Simulation summary

Within r2SCAN meta-GGA, the (21-34) twin-matrix interface in HCP zirconium (remark: may depend on the cell's size) is found to have a smallest distance between two Zr atoms of 2.88 angstrom.